Formula  Symmetry  Theory  Remark  Top optical phonon [cm-1]
MgBi4O8  P-1  MACE-MPA-0 (machine-learned potential)  without LO-TO splitting  513
SnZrSe4  I-4, tetragonal  PBEsol  without LO-TO splitting  266